1. HfMoN2 [P-6m2], zirconium atom occupying a hafnium lattice site, 25% Zr doping: DFT (r2SCAN) lattice parameter along the a axis 2.952 angstrom, cell length c 5.814 angstrom, ⟨dNN⟩ (dopant site, 6-fold coordination) 2.333 angstrom, change in average atomic volume 0.581 %